Computed values

BLYP run on Zr₁₅C₁₀N₂O₃ (Cm), small pair separation finished: density of states within about 0.4 eV of the Fermi level = 0.304 states/eV per atom
DFT-PBEsol run on Pd8In, (110) film, about 12 Å thick ({100} on the underlying cubic axes), with Pt for the outermost Pd finished: mean distance to the nearest neighbour = 2.748 Å, height between the outermost atoms = 9.827 Å, distance from a replaced site to the nearest atom of the rest of the film = 2.743 Å
DFT-r2SCAN run on Mg₃HfZr₁₂ (P4/mmm), neutral Hf on the Mg site (site 2 of 2), 32-atom simulation cell finished: mean outward shift of the defect site's first shell of neighbours = -0.014 Å, largest shift of a host atom = 0.047 Å
MACE-MPA-0 (machine-learned potential) run on Ca₂MgO₃ (Immm), O-site P (site 2 of 2), 1/15 substitution finished: substitution energy = 6.21 eV
DFT-PBEsol run on KCuC₂ (P4/mmm) finished: hole mass (harmonic mean over directions) = 1.030 m_e
DFT-r2SCAN run on HfZr₂TiN₄ (I4̄m2), neutral vacancy on the N sublattice (next to 1 Hf, 2 Ti and 3 Zr), 32-atom simulation cell finished: mean outward shift of the defect site's first shell of neighbours = 0.035 Å, largest shift of a host atom = 0.081 Å
HSE03 run on (110) MgScZr₂ surface (P4mm), thickness t = 6.7 Å (remark: doubtful: it includes the strain energy of another functional's geometry) finished: surface energy = 1.36 J/m2
DFT-PBEsol run on RuNi₅ (Amm2) finished: density of states within about 0.4 eV of the Fermi level = 1.621 states/eV per atom, spin polarisation near the Fermi level = -34.28 %, largest spin moment on one atom = 0.749 μB
DFT (LDA) run on AsP₅, 2D sheet (remark: doubtful) finished: ionization energy = 5.28 eV
MVS run on (112̄0) Hf₃N surface (R3̄c), thickness t = 11.0 Å finished: work function = 3.37 eV
r²SCAN+SOC run on Rb₂NaHgF₆ (Fm3̄m) (remark: doubtful: the cells may differ in a second way, such as a distortion that only some of them made, so their differences needn't come from the stated change) finished: density of states within about 0.4 eV of the Fermi level = 0.508 states/eV per atom
DFT-r2SCAN run on ZrNbSn (I4/mmm), Sn-site Pb, 1/10 substitution finished: lattice constant a = 4.054 Å, lattice constant c = 15.57 Å, mean distance from the doped site to its 9 nearest neighbours = 2.964 Å, change in volume per atom = 0.328 %
TPSSh run on Hg₆SSe₂Te₃ (P1) (remark: doubtful) finished: calculated widest gap near the Fermi level = 0.272 eV, calculated gap between filled and empty levels = 0.272 eV
DFT-r2SCAN run on Ti₃GaC (P4/mbm) finished: lattice constant a = 5.831 Å, lattice constant c = 4.186 Å, density = 5.259 g/cm³, mean distance to the nearest neighbour = 2.218 Å, shortest distance between two atoms = 2.076 Å
DFT-PBEsol run on Mn2FeB2 (P4/mbm), (101) surface, 9.0 Å film finished: calculated band gap = 0.00 eV
DFT-PBEsol run on MoPd2 (Cmcm) finished: volume = 14.6 Å³/atom
DFT-r2SCAN run on Mg₃VO₄ (P2/c), neutral vacancy on the O sublattice (next to 4 Mg and 2 V), supercell size: 32 atoms, reference: pure elements finished: defect formation energy = 6.44 eV
r²SCAN+SOC run on CaYAgCu (F-43m), neutral Ag-on-Ca antisite, 32-atom cell finished: density of states within about 0.4 eV of the Fermi level = 0.680 states/eV per atom
AM05 run on NbCo₄Ni (F4̄3m) finished: density of states within about 0.4 eV of the Fermi level = 1.482 states/eV per atom, spin polarisation near the Fermi level = -57.01 %, largest spin moment on one atom = 1.141 μB
r²SCAN+SOC run on (110) V₂AuS₄ surface (Imm2), thickness t = 6.1 Å finished: work function = 5.00 eV
PBEsol+D3(BJ) run on Ga₃P₂As (Pmn2₁), neutral interstitial P, supercell size: 24 atoms, reference: pure elements (remark: doubtful: it includes the strain energy of another functional's geometry) finished: defect formation energy = 2.85 eV
DFT-HSE06 run on SrPS4 (P-1), (010) surface, 12.7 Å film finished: surface energy = 0.15 J/m2
DFT-r2SCAN run on Li₂YLuS₄ (I4̄m2) finished: mean electron mass = 0.38 m_e
DFT-PBEsol run on Ru7Ni3 (P-6m2) finished: density of states within about 0.4 eV of the Fermi level = 1.135 states/eV per atom, spin polarisation near the Fermi level = -16.09 %, shear modulus (Hill average) = 152.4 GPa, Young's modulus (Hill average) = 390.4 GPa, elastic constant C11 = 532.0 GPa, elastic constant C12 = 202.1 GPa
DFT-PBEsol run on V₅GaAl₂, (100)-cut slab, thickness ≈ 9 Å, indexed as {110} in the underlying tetragonal cell, Mg substituted for the outermost Al finished: mean distance to the nearest neighbour = 2.547 Å, height between the outermost atoms = 8.251 Å, distance from a replaced site to the nearest atom of the rest of the film = 2.809 Å
DFT-r2SCAN run on (110) Ir₃InAl₂ surface (P4/mmm), thickness t = 10.5 Å finished: calculated band gap = 0.00 eV
DFT-HSE06 run on CsRbTe₃ (Cc) finished: calculated widest gap near the Fermi level = 1.132 eV, calculated gap between filled and empty levels = 1.132 eV
DFT-HSE06 run on Pd₃Te₂ (Cmcm), Pd-site Cd (9-fold site), 5.56% Cd doping finished: density of states within about 0.4 eV of the Fermi level = 0.384 states/eV per atom
PET-MAD-S 1.6 (machine-learned potential) run on Sn₅Te₆ (C2/m), Te-site Se (site 1 of 3), 1/18 substitution (remark: doubtful: it includes the strain energy of another functional's geometry) finished: substitution energy = -0.19 eV
optB88-vdW run on mitrofanovite Pt₃Te₄ (R3̄m), Pt-site Cd (next to 3 Pt and 3 Te), 1/12 substitution finished: density of states within about 0.4 eV of the Fermi level = 0.362 states/eV per atom
DFT-PBEsol run on MgNi4Ga3 (R-3m), (10-10) surface, 5.9 Å film finished: density of states within about 0.2 eV of the Fermi level = 0.608 states/eV per atom
DFT-r2SCAN run on Sc₃ZrO (Cm), neutral vacancy on the O sublattice (next to 5 Sc and 1 Zr), 30-atom simulation cell finished: density of states within about 0.4 eV of the Fermi level = 1.072 states/eV per atom